aqueous [TeO2(C2H4NO2)(OH)3]²⁻, octahedral, singlet, ligand bound by 1 amine N; ligand, in any protonation state: glycinate / B3LYP-D4/C-PCM with no outer waters / highest harmonic vibrational frequency: 3755 cm-1
low-cristobalite SiO₂(101) (single-silanol coverage: 4.9 nm⁻²), band of the O-H stretch of OH bonded to Hf and Si (one mode per cell) at the reacting site after the step O-HfCl3* + O → O-HfOCl2* + Cl (earlier: HfCl4 binds at O-H and loses Cl as HCl), slab model with a cell area of 1.6 nm² / r2SCAN+rVV10 (remark: the product may have lower forms) / mean bond length ⟨r⟩ of the stretching bonds: 0.969 Å / longitudinal Cartesian force constant between the bonded atoms: 46.6 eV/Å²
wurtzite AlN in P63mc, Ca on Al's site next to Li on Al's site, charge -2, spin 1/2, about Cs symmetry, nucleus: Li with 4 N at 1.98 to 2.07 Å, part of the defect, 2.07 Å from the atom with the most spin / HSE06 / isotropic HFCC of ⁷Li: -3.50 MHz / dipolar HFCC A_dip of ⁷Li (A∥ = A_iso + 2A_dip): 2.60 MHz / quadrupole coupling constant χ(⁷Li): -0.20 MHz / asymmetry of the EFG tensor: 0.34 / integrated spin magnetization in the atom's Voronoi volume: 0.003 electrons
pre-reactive complex for the protonolysis reaction GeCl₂(OH)₂ + H₂O → GeCl(OH)₃ + HCl in the gas phase, spin multiplicity 1 / PW6B95-D3(BJ)//ωB97X-D3(BJ) (remark: not checked against measurements) / enthalpy minus the summed enthalpies of the isolated reactants, all at 298 K: -29.5 kJ mol⁻¹
t-HfO₂ (100) slab in vacuum (P42/nmc, 3 cation layers), Miller indices referred to a 3.6 × 3.6 × 5.2 Å cell, clean surface / r2SCAN+rVV10 (remark: not checked against measurements; the film left that phase as it relaxed, and what it became depends on the search) / layer-averaged cation Bader charge (cation layer 1, numbered from the side with the higher vacuum level): 2.58 e / layer-averaged cation Bader charge (cation layer 2, numbered from the side with the higher vacuum level): 2.60 e / layer-averaged cation Bader charge (cation layer 3, numbered from the side with the higher vacuum level): 2.57 e
the reaction CH3CH2C* → CH3CHC* + H* on Si-terminated HfSi(210) (axes b < c < a) / RPBE//rev-vdW-DF2 (remark: not checked against measurements) / energy of reaction with all species adsorbed separately: 0.22 eV
4H-SiC, C_Si–Mg_Si complex, 4H polytype, charge +1, spin 3/2, on the hexagonal site of Si and the quasi-cubic site of Si, about Cs symmetry, nucleus: Si with 4 C at 1.85 to 1.88 Å, 1.85 Å from the atom with the most spin, mean of 2 alike / DD-PBE0 on HSE06 geometries / integrated spin magnetization in the atom's Voronoi volume: 0.022 electrons
gaseous Pt(CH3)2(NH2)2(cod), cod: 1,5-cyclooctadiene / ωB97X-D3(BJ) / electric dipole moment: 1.61 D